Task: estimate the r2SCAN+rVV10 result for HfO$_{2}$:La (6.25 cat%) in the monoclinic P21/c phase with compensating V_O on 1.56% of sites (lattice-matched to the polar phase's (111) plane under +3% biaxial strain, own minimum-energy orientation, cation disorder from a single Hf$_{30}$La$_{2}$O$_{63}$ SQS).
Answer: effective coordination number of La 6.1, mean bond length of La 2.371 Å, effective coordination number of Hf 6.6, mean bond length of Hf 2.128 Å, effective coordination number of O 3.3 and mean bond length of O 2.132 Å

Q: What does r2SCAN+rVV10 give for polar orthorhombic (Pca21) ZrO2 with La on 6.25% of the cation sites and compensating vacancies on 1.56% of the O sites (clamped to the polar phase's (001) plane at +3% biaxial strain, in its own lowest orientation, one quasi-random Zr30La2O63 cell)?
A: The effective coordination number of La is 6.5, the mean bond length of La is 2.414 Å, the effective coordination number of Zr is 6.3, the mean bond length of Zr is 2.148 Å, the effective coordination number of O is 3.2 and the mean bond length of O is 2.154 Å.

Q: What does r2SCAN+rVV10 give for La+P co-substituted Hf$_{0.5}$Zr$_{0.5}$O$_{2}$ with the tetragonal P42/nmc structure (cation-site fractions: 3.12% La, 3.12% P) (fully relaxed, single Hf$_{15}$Zr$_{15}$LaPO$_{64}$ SQS)?
A: The effective coordination number of La is 7.8, the mean bond length of La is 2.407 Å, the effective coordination number of Hf is 6.4, the mean bond length of Hf is 2.130 Å, the effective coordination number of Zr is 6.6 and the mean bond length of Zr is 2.144 Å.

Task: estimate the r2SCAN+rVV10 result for La+W co-substituted Hf$_{0.5}$Zr$_{0.5}$O$_{2}$ with the tetragonal P42/nmc structure (cation-site fractions: 6.25% La, 3.12% W) (fully relaxed, single Zr$_{15}$Hf$_{14}$La$_{2}$WO$_{64}$ SQS).
Answer: effective coordination number of La 7.8, mean bond length of La 2.418 Å, effective coordination number of Hf 6.6, mean bond length of Hf 2.134 Å, effective coordination number of Zr 6.7 and mean bond length of Zr 2.155 Å

Task: estimate the r2SCAN+rVV10 result for Hf$_{0.25}$Zr$_{0.75}$O$_{2}$:La (12.5 cat%) in the monoclinic P21/c phase with compensating V_O on 3.12% of sites (fully relaxed, single Zr$_{21}$Hf$_{7}$La$_{4}$O$_{62}$ SQS).
Answer: effective coordination number of La 6.6, mean bond length of La 2.398 Å, effective coordination number of Zr 6.5, mean bond length of Zr 2.139 Å, effective coordination number of Hf 6.5 and mean bond length of Hf 2.124 Å

Task: estimate the r2SCAN+rVV10 result for perovskite CaTiO3 with 4 La for Ca and 4 Sc for Ti in 8 formula units (one quasi-random cell, stress-free, space group P1) (remark: not checked against measurements).
Answer: effective coordination number of La 7.4, largest displacement of La from its ideal site 0.25 Å, mean bond length of Ti 1.958 Å, shortest bond of Ti 1.885 Å, effective coordination number of Ti 5.7 and largest displacement of Ti from its ideal site 0.13 Å

Q: What does r2SCAN+rVV10 give for HfO$_{2}$ (polar orthorhombic, Pca2_1) co-doped with La on 12.5% and Si on 6.25% of cation sites, with charge-compensating vacancies on 3.12% of the O sublattice (fully relaxed, single Hf$_{26}$La$_{4}$Si$_{2}$O$_{62}$ SQS)?
A: The effective coordination number of La is 6.8, the mean bond length of La is 2.413 Å, the effective coordination number of Hf is 6.3, the mean bond length of Hf is 2.118 Å, the effective coordination number of Si is 4.4 and the mean bond length of Si is 1.703 Å.

Q: What does r2SCAN+rVV10 give for La/H co-substituted tetragonal HfO$_{2}$ of space group P42/nmc, with La on 3.12% of cation sites and H on 1.56% of anion sites (fully relaxed, single Hf$_{31}$LaO$_{63}$H SQS)?
A: The effective coordination number of La is 7.8, the mean bond length of La is 2.408 Å, the effective coordination number of Hf is 6.5, the mean bond length of Hf is 2.130 Å, the effective coordination number of O is 3.2 and the mean bond length of O is 2.136 Å.